First-principles data

## Hf2TeSe3 (space group P-3m1)
rev-vdW-DF2 results
formation energy: -1.24 eV per atom

## Zr2Al (space group I4/mcm)
PBE results
formation energy: -0.32 eV per atom